{"compound": "aqueous Zr-O scission with F⁻ as the etching species (Zr(OH)2F-OZr(OH)3 cluster for ZrO2)", "system": "3 further explicit waters, etchant at 1 mol/L, a path on which the metal first binds the new group", "method": "ωB97M-V/C-PCM//B3LYP-D4", "remark": "this method missed its lab check; includes the metal's uptake of water; the metal may hold too few waters; forms with a further bridge, which can be much lower, were left out", "G(reactant complex) − G(separated reactants) at 25 °C [kJ mol⁻¹]": -95.4, "Gibbs free energy of the first transition state (Zr-F bond formation) relative to the separated reactants at 25 °C [kJ mol⁻¹]": -95.3}
{"compound": "the aqueous cleavage of the Si-N bond of Si(OSiH3)3-NHSiH3 (a cluster model of silicon oxynitride) by H2PO4⁻", "system": "3 further explicit waters, etchant at 1 mol/L, associative path", "method": "ωB97M-V/SMD//B3LYP-D4", "remark": "this method missed its lab check", "G(reactant complex) − G(separated reactants) at 25 °C [kJ mol⁻¹]": 27.6, "Gibbs free energy of the first transition state (Si-O bond formation) relative to the separated reactants at 25 °C [kJ mol⁻¹]": 40.2, "free energy of intermediate 1 (adduct) at 25 °C with respect to the separated reactants [kJ mol⁻¹]": 33.4, "Gibbs free energy change from the isolated reactants to the second transition state (involving 2 H transfers) at 25 °C [kJ mol⁻¹]": 65.3, "relative free energy at 25 °C of the adduct formed as the second intermediate, with the sum of the isolated reactants set to zero [kJ mol⁻¹]": 13.4, "TS3 free energy vs. free reactants (Si-N bond rupture, 25 °C) [kJ mol⁻¹]": 21.4}
{"compound": "the aqueous cleavage of the Si-O bond of Si(NH2)3-OSiH3 (a cluster model of silicon oxynitride) by HF with H3PO4", "system": "3 further explicit waters, etchant at 1 mol/L, its parts already together, associative path", "method": "ωB97M-V/SMD//B3LYP-D4", "remark": "this method missed its lab check", "G(reactant complex) − G(separated reactants) at 25 °C [kJ mol⁻¹]": -5.1, "Gibbs free energy difference ΔG at 25 °C of transition state 1 (Si-F formation accompanied by H transfer) with respect to the sum of the isolated reactants [kJ mol⁻¹]": 2.5, "free energy of intermediate 1 (adduct) at 25 °C with respect to the separated reactants [kJ mol⁻¹]": -57.2, "relative Gibbs energy of TS2 (hydrogen transfer, 25 °C, separated reactants as zero) [kJ mol⁻¹]": -56.9, "relative free energy at 25 °C of the adduct formed as the second intermediate, with the sum of the isolated reactants set to zero [kJ mol⁻¹]": -81.9, "G(INT3, adduct) − G(separated reactants) at 25 °C [kJ mol⁻¹]": -52.8}
{"compound": "aqueous cleavage of the Si-C bond of Si(OH)2F-CH2SiH3 (a cluster model of SiC or SiCO) by F⁻ with NH4⁺", "system": "3 further explicit waters, etchant at 1 mol/L, its parts already together, associative path", "method": "ωB97M-V/SMD//B3LYP-D4", "remark": "this method missed its lab check", "G(reactant complex) − G(separated reactants) at 25 °C [kJ mol⁻¹]": 8.8, "Gibbs free energy of the first transition state (Si-F bond formation) relative to the separated reactants at 25 °C [kJ mol⁻¹]": 24.6, "free energy of the adduct intermediate relative to the isolated reactants at 25 °C [kJ mol⁻¹]": 13.9, "Gibbs free energy of TS2 (Si–C bond cleavage with H transfer) relative to the separated reactants at 25 °C [kJ mol⁻¹]": 148.6, "Gibbs energy ΔG of the post-reactive complex relative to the reactants at infinite separation (25 °C) [kJ mol⁻¹]": -78.9}
{"compound": "the aqueous oxidation of the Ge-Ge bond of GeH2(OH)-GeH3 (a cluster model of germanium) by H2O2 with HCl", "system": "3 further explicit waters, etchant at 1 mol/L, its parts already together, multistep oxidation", "method": "r2SCAN-D4/SMD//B3LYP-D4", "remark": "this method missed its lab check", "G(reactant complex) − G(separated reactants) at 25 °C [kJ mol⁻¹]": 9.0, "free energy of intermediate 1 (adduct) at 25 °C with respect to the separated reactants [kJ mol⁻¹]": 18.5, "relative Gibbs energy of TS2 (hydrogen transfer, 25 °C, separated reactants as zero) [kJ mol⁻¹]": 21.6, "relative free energy at 25 °C of the adduct formed as the second intermediate, with the sum of the isolated reactants set to zero [kJ mol⁻¹]": 21.9, "Gibbs energy of the third transition state relative to the separated reactants (2 Ge-O bonds form, Ge-Ge breaks and O-O breaks, 25 °C) [kJ/mol]": 68.1, "Gibbs energy ΔG of the post-reactive complex relative to the reactants at infinite separation (25 °C) [kJ mol⁻¹]": -370.6}
{"compound": "wet-etch step in which aqueous NH2O⁻ breaks the Si-Ge bond of the SiGe cluster model SiH2(OH)-GeH3", "system": "3 further explicit waters, etchant at 1 mol/L, associative path", "method": "PBE0-D3(BJ)/SMD//B3LYP-D4", "remark": "this method missed its lab check", "G(reactant complex) − G(separated reactants) at 25 °C [kJ mol⁻¹]": -17.5, "Gibbs free energy difference ΔG at 25 °C of transition state 1 (Si-O formation accompanied by H transfer) with respect to the sum of the isolated reactants [kJ mol⁻¹]": 16.2, "free energy of intermediate 1 (adduct) at 25 °C with respect to the separated reactants [kJ mol⁻¹]": -10.7, "free energy of the second transition state (Si–Ge bond breaking) relative to the isolated reactants at 25 °C [kJ mol⁻¹]": -2.7, "G_rel of intermediate 2 after bond scission and attachment of a new group to the center (25 °C, reference: separated reactants) [kJ mol⁻¹]": -21.9, "free energy of the H-transfer transition state TS3 relative to the isolated reactants at 25 °C [kJ mol⁻¹]": -11.8}
{"compound": "aqueous cleavage of the Ge-O bond of Ge(GeH3)(OH)2-OGeH3 (a cluster model of germanium's native oxide) by H2O2 (keeping its O-O bond)", "system": "3 further explicit waters, etchant at 1 mol/L, associative path", "method": "ωB97M-V/SMD//B3LYP-D4", "remark": "this method missed its lab check", "G(reactant complex) − G(separated reactants) at 25 °C [kJ mol⁻¹]": 19.5, "free energy of intermediate 1 (adduct) at 25 °C with respect to the separated reactants [kJ mol⁻¹]": 82.5, "relative free energy at 25 °C of the adduct formed as the second intermediate, with the sum of the isolated reactants set to zero [kJ mol⁻¹]": 45.7, "Gibbs energy ΔG of the post-reactive complex relative to the reactants at infinite separation (25 °C) [kJ mol⁻¹]": 32.3}
{"compound": "the aqueous cleavage of the Si-O bond of Si(OH)3-OTi(OH)3 (a cluster model of a silicate of Ti) by HF with H3O⁺", "system": "3 further explicit waters, etchant at 1 mol/L, its parts already together, associative path", "method": "PBE0-D3(BJ)/SMD//B3LYP-D4", "remark": "this method missed its lab check; includes the metal's uptake of water; the metal may hold too few waters; forms with a further bridge, which can be much lower, were left out", "G(reactant complex) − G(separated reactants) at 25 °C [kJ mol⁻¹]": -14.2, "Gibbs free energy difference ΔG at 25 °C of transition state 1 (Si-F formation accompanied by H transfer) with respect to the sum of the isolated reactants [kJ mol⁻¹]": 22.2, "free energy of the adduct intermediate relative to the isolated reactants at 25 °C [kJ mol⁻¹]": -13.9, "free energy of the second transition state (Si–O bond breaking) relative to the isolated reactants at 25 °C [kJ mol⁻¹]": 14.2, "Gibbs energy ΔG of the post-reactive complex relative to the reactants at infinite separation (25 °C) [kJ mol⁻¹]": -7.8}
{"compound": "reaction in water in which H2O2 oxidizes the Si–C bond of Si(OSiH3)(OH)2-CH3 (a molecular model of an organosilicate low-k material)", "system": "3 further explicit waters, etchant at 1 mol/L, multistep oxidation", "method": "ωB97M-V/SMD//B3LYP-D4", "remark": "this method missed its lab check", "G(reactant complex) − G(separated reactants) at 25 °C [kJ mol⁻¹]": 19.8, "free energy of the adduct intermediate relative to the isolated reactants at 25 °C [kJ mol⁻¹]": 99.9, "Gibbs energy ΔG of the post-reactive complex relative to the reactants at infinite separation (25 °C) [kJ mol⁻¹]": -318.0}
{"compound": "aqueous cleavage of the Si-Si bond of SiF3-SiH2CH3 (a cluster model of carbon-doped silicon) by water", "system": "3 further explicit waters, in pure water, associative path", "method": "DLPNO-CCSD(T)/CBS//B3LYP-D4 plus ωB97M-V/SMD solvation", "remark": "this method missed its lab check", "G(reactant complex) − G(separated reactants) at 25 °C [kJ mol⁻¹]": 24.8, "Gibbs free energy of the first transition state (Si-O bond formation) relative to the separated reactants at 25 °C [kJ mol⁻¹]": 29.5, "free energy of intermediate 1 (adduct) at 25 °C with respect to the separated reactants [kJ mol⁻¹]": 28.7, "ΔG‡(TS2) with respect to the separated reactants for Si–O bond formation at 25 °C [kJ mol⁻¹]": 55.0, "relative free energy at 25 °C of the adduct formed as the second intermediate, with the sum of the isolated reactants set to zero [kJ mol⁻¹]": 51.0, "Gibbs energy of the third transition state relative to the separated reactants (Si-Si breaks and H transfer, 25 °C) [kJ/mol]": 146.1}
{"compound": "Si(CH2OH)(OH)2-OSiH3 cluster (modelling a low-k film or a silane monolayer) undergoing Si-O bond cleavage by OH⁻ in water", "system": "3 further explicit waters, etchant at 1 mol/L, associative path", "method": "ωB97M-V/C-PCM//B3LYP-D4", "remark": "this method missed its lab check", "G(reactant complex) − G(separated reactants) at 25 °C [kJ mol⁻¹]": -22.7, "Gibbs free energy difference ΔG at 25 °C of transition state 1 (Si-O formation accompanied by H transfer) with respect to the sum of the isolated reactants [kJ mol⁻¹]": 24.0, "free energy of the adduct intermediate relative to the isolated reactants at 25 °C [kJ mol⁻¹]": -5.6, "free energy of the second transition state (Si–O bond breaking) relative to the isolated reactants at 25 °C [kJ mol⁻¹]": 17.5, "Gibbs energy ΔG of the post-reactive complex relative to the reactants at infinite separation (25 °C) [kJ mol⁻¹]": -19.4}
{"compound": "the aqueous cleavage of the Si-N bond of Si(CH3)(OH)2-NHSiH3 (a cluster model of SiCN) by H3PO4 with H3O⁺", "system": "3 further explicit waters, etchant at 1 mol/L, its parts already together, associative path", "method": "PBE0-D3(BJ)/SMD//B3LYP-D4", "remark": "this method missed its lab check", "G(reactant complex) − G(separated reactants) at 25 °C [kJ mol⁻¹]": -1.9, "Gibbs free energy of the first transition state (Si-O bond formation) relative to the separated reactants at 25 °C [kJ mol⁻¹]": 38.2, "free energy of the adduct intermediate relative to the isolated reactants at 25 °C [kJ mol⁻¹]": 9.0, "Gibbs energy ΔG of the post-reactive complex relative to the reactants at infinite separation (25 °C) [kJ mol⁻¹]": -55.5}
{"compound": "the aqueous cleavage of the Si-O bond of SiF3-OGa(OH)2(H2O) (a cluster model of a silicate of Ga) by water (helped by H3PO4)", "system": "3 further explicit waters, etchant at 1 mol/L, associative path", "method": "ωB97M-V/C-PCM//B3LYP-D4", "remark": "this method missed its lab check; includes the metal's uptake of water; the metal may hold too few waters; forms with a further bridge, which can be much lower, were left out", "G(reactant complex) − G(separated reactants) at 25 °C [kJ mol⁻¹]": -23.2, "Gibbs free energy of the first transition state (Si-O bond formation) relative to the separated reactants at 25 °C [kJ mol⁻¹]": 15.0, "free energy of intermediate 1 (adduct) at 25 °C with respect to the separated reactants [kJ mol⁻¹]": 0.4, "Gibbs free energy change from the isolated reactants to the second transition state (involving 2 H transfers) at 25 °C [kJ mol⁻¹]": 11.8, "relative free energy at 25 °C of the adduct formed as the second intermediate, with the sum of the isolated reactants set to zero [kJ mol⁻¹]": -6.1, "Gibbs energy ΔG of the post-reactive complex relative to the reactants at infinite separation (25 °C) [kJ mol⁻¹]": -20.3}
{"compound": "wet-etch step in which aqueous HF2⁻ breaks the Ge-Si bond of the SiGe cluster model GeH2(SiH3)-SiH3", "system": "4 further explicit waters, etchant at 1 mol/L, direct path with no adduct", "method": "PBE0-D3(BJ)/SMD//B3LYP-D4", "remark": "this method missed its lab check", "G(reactant complex) − G(separated reactants) at 25 °C [kJ mol⁻¹]": 26.1, "G(TS) − G(separated reactants) at 25 °C for forming Ge-F, breaking Ge-Si and transferring H [kJ mol⁻¹]": 157.2, "Gibbs energy ΔG of the post-reactive complex relative to the reactants at infinite separation (25 °C) [kJ mol⁻¹]": 37.8}
{"compound": "breaking of the Si–O bond in the SiO2 model compound Si(OSiH3)2(OH)-OH by HF combined with H3PO4 under aqueous conditions", "system": "3 further explicit waters, etchant at 1 mol/L, its parts already together, associative path", "method": "LC-ωPBE-D3(BJ)/SMD//B3LYP-D4", "remark": "this method missed its lab check", "G(reactant complex) − G(separated reactants) at 25 °C [kJ mol⁻¹]": 30.7, "Gibbs free energy difference ΔG at 25 °C of transition state 1 (Si-F formation accompanied by H transfer) with respect to the sum of the isolated reactants [kJ mol⁻¹]": 63.2, "free energy of intermediate 1 (adduct) at 25 °C with respect to the separated reactants [kJ mol⁻¹]": 36.9, "relative free energy at 25 °C of the adduct formed as the second intermediate, with the sum of the isolated reactants set to zero [kJ mol⁻¹]": 35.3, "TS3 free energy vs. free reactants (Si-O bond rupture, 25 °C) [kJ mol⁻¹]": 55.2, "Gibbs energy ΔG of the post-reactive complex relative to the reactants at infinite separation (25 °C) [kJ mol⁻¹]": 8.1}
{"compound": "In-N bond breaking by HBr(aq) in InN modeled as an In(OH)2(H2O)-NH2 cluster", "system": "3 further explicit waters, etchant at 1 mol/L, its parts already together, a path on which the metal first binds the new group", "method": "ωB97M-V/C-PCM//B3LYP-D4", "remark": "this method missed its lab check; includes the metal's uptake of water; the metal may hold too few waters", "G(reactant complex) − G(separated reactants) at 25 °C [kJ mol⁻¹]": -84.4, "ΔG(INT) relative to isolated reactants (bond unbroken, new metal-bound group other than H₂O, T = 25 °C) [kJ mol⁻¹]": -101.5, "Gibbs energy ΔG of the post-reactive complex relative to the reactants at infinite separation (25 °C) [kJ mol⁻¹]": -81.8}
{"compound": "aqueous cleavage of the Si-O bond of Si(OH)2-O in the ring Si(OH)2O(SiH2O)4 (a cluster model of SiO2) by F⁻ with NH4⁺", "system": "3 further explicit waters, etchant at 1 mol/L, its parts already together, associative path", "method": "ωB97M-V/C-PCM//B3LYP-D4", "remark": "this method missed its lab check", "G(reactant complex) − G(separated reactants) at 25 °C [kJ mol⁻¹]": 4.3, "Gibbs free energy of the first transition state (Si-F bond formation) relative to the separated reactants at 25 °C [kJ mol⁻¹]": 34.5, "free energy of the adduct intermediate relative to the isolated reactants at 25 °C [kJ mol⁻¹]": 13.0, "free energy of the second transition state (Si–O bond breaking) relative to the isolated reactants at 25 °C [kJ mol⁻¹]": 55.8, "Gibbs energy ΔG of the post-reactive complex relative to the reactants at infinite separation (25 °C) [kJ mol⁻¹]": 25.2}
{"compound": "Si nitride Si-N bond cleavage by OH⁻ (SiF3-NHSiH3 cluster, aqueous phase)", "system": "6 further explicit waters, etchant at 1 mol/L, associative path", "method": "LC-ωPBE-D3(BJ)/SMD//B3LYP-D4", "remark": "this method missed its lab check", "G(reactant complex) − G(separated reactants) at 25 °C [kJ mol⁻¹]": 14.0, "Gibbs free energy difference ΔG at 25 °C of transition state 1 (Si-O formation accompanied by H transfer) with respect to the sum of the isolated reactants [kJ mol⁻¹]": 32.7, "free energy of intermediate 1 (adduct) at 25 °C with respect to the separated reactants [kJ mol⁻¹]": -73.5, "ΔG‡(TS2) with respect to the separated reactants for Si–O bond formation at 25 °C [kJ mol⁻¹]": -21.4, "relative free energy at 25 °C of the adduct formed as the second intermediate, with the sum of the isolated reactants set to zero [kJ mol⁻¹]": -29.8, "G(TS3, 2 H transfers) − ΣG(isolated reactants) at 25 °C [kJ mol⁻¹]": -20.1}
{"compound": "wet-etch step in which aqueous HF2⁻ breaks the Si-O bond of the SiO2 cluster model Si(OH)2F-OSiH3", "system": "6 further explicit waters, etchant at 1 mol/L, associative path", "method": "r2SCAN-D4/SMD//B3LYP-D4", "remark": "this method missed its lab check", "G(reactant complex) − G(separated reactants) at 25 °C [kJ mol⁻¹]": 6.8, "Gibbs free energy of the first transition state (Si-F bond formation) relative to the separated reactants at 25 °C [kJ mol⁻¹]": 29.7, "free energy of intermediate 1 (adduct) at 25 °C with respect to the separated reactants [kJ mol⁻¹]": 4.0, "relative free energy at 25 °C of the adduct formed as the second intermediate, with the sum of the isolated reactants set to zero [kJ mol⁻¹]": 22.9, "TS3 free energy vs. free reactants (Si-O bond rupture, 25 °C) [kJ mol⁻¹]": 25.7, "Gibbs energy ΔG of the post-reactive complex relative to the reactants at infinite separation (25 °C) [kJ mol⁻¹]": 4.5}
{"compound": "aqueous B-O bond cleavage of [B(OH)3-OSiH3]⁻ (borosilicate glass cluster model) by HF", "system": "3 further explicit waters, etchant at 1 mol/L, dissociative path", "method": "r2SCAN-D4/SMD//B3LYP-D4", "remark": "this method missed its lab check", "G(reactant complex) − G(separated reactants) at 25 °C [kJ mol⁻¹]": -4.0, "relative free energy of transition state 1 from the separated reactants, B–O dissociation, 25 °C [kJ mol⁻¹]": 14.0, "relative Gibbs free energy of the intermediate at 25 °C (bond broken and not replaced, separated reactants = 0) [kJ mol⁻¹]": -32.2, "ΔG‡(TS2) with respect to the separated reactants for B–F bond formation at 25 °C [kJ mol⁻¹]": 4.5, "Gibbs energy ΔG of the post-reactive complex relative to the reactants at infinite separation (25 °C) [kJ mol⁻¹]": -13.8}
{"compound": "the aqueous cleavage of the Si-O bond of Si(OH)F2-OH by HF2⁻", "system": "3 further explicit waters, etchant at 1 mol/L, associative path", "method": "LC-ωPBE-D3(BJ)/SMD//B3LYP-D4", "remark": "this method missed its lab check", "G(reactant complex) − G(separated reactants) at 25 °C [kJ mol⁻¹]": 3.4, "free energy of intermediate 1 (adduct) at 25 °C with respect to the separated reactants [kJ mol⁻¹]": -1.3, "Gibbs free energy change from the isolated reactants to the second transition state (involving 2 H transfers) at 25 °C [kJ mol⁻¹]": 21.3, "relative free energy at 25 °C of the adduct formed as the second intermediate, with the sum of the isolated reactants set to zero [kJ mol⁻¹]": 15.0, "G(INT3, adduct) − G(separated reactants) at 25 °C [kJ mol⁻¹]": 15.3}
{"compound": "water attack on cluster-modeled WO3 (WO2(OH)-OWO2OH) with W-O bond rupture in aqueous solution", "system": "1 further explicit water, in pure water, hydrolysis", "method": "r2SCAN-D4/SMD//B3LYP-D4", "remark": "this method missed its lab check; includes the metal's uptake of water; the metal may hold too few waters; forms with a further bridge, which can be much lower, were left out", "G(reactant complex) − G(separated reactants) at 25 °C [kJ mol⁻¹]": -24.7, "Gibbs free energy of activation for W–O bond cleavage at 25 °C relative to the separated reactants [kJ mol⁻¹]": 8.0, "Gibbs energy ΔG of the post-reactive complex relative to the reactants at infinite separation (25 °C) [kJ mol⁻¹]": -0.1}
{"compound": "the aqueous cleavage of the Si-O bond of Si(OH)2F-OSi(OH)3 (a cluster model of SiO2) by acid hydrolysis with H3O⁺", "system": "no further explicit waters, etchant at 1 mol/L, associative path", "method": "LC-ωPBE-D3(BJ)/SMD//B3LYP-D4", "remark": "this method missed its lab check; with so few waters the separated reactants lie too high, so the etchant seems too reactive", "G(reactant complex) − G(separated reactants) at 25 °C [kJ mol⁻¹]": -9.1, "Gibbs free energy difference ΔG at 25 °C of transition state 1 (Si-O formation accompanied by H transfer) with respect to the sum of the isolated reactants [kJ mol⁻¹]": 88.0, "free energy of the adduct intermediate relative to the isolated reactants at 25 °C [kJ mol⁻¹]": 56.3, "ΔG_TS2 (Si-O breaking + H transfer, T = 25 °C, relative to the free reactants) [kJ mol⁻¹]": 73.7, "Gibbs energy ΔG of the post-reactive complex relative to the reactants at infinite separation (25 °C) [kJ mol⁻¹]": 40.0}
{"compound": "water attack on cluster-modeled ScN (ScCl2(H2O)-NHSc(OH)2(H2O)) with Sc-N bond rupture in aqueous solution", "system": "3 further explicit waters, in pure water, hydrolysis", "method": "ωB97M-V/SMD//B3LYP-D4", "remark": "this method missed its lab check; includes the metal's uptake of water; the metal may hold too few waters; forms with a further bridge, which can be much lower, were left out", "G(reactant complex) − G(separated reactants) at 25 °C [kJ mol⁻¹]": -108.9, "TS ΔG relative to infinitely separated reactants, Sc-N cleavage and H transfer, 25 °C [kJ mol⁻¹]": -40.3, "Gibbs energy ΔG of the post-reactive complex relative to the reactants at infinite separation (25 °C) [kJ mol⁻¹]": -156.4}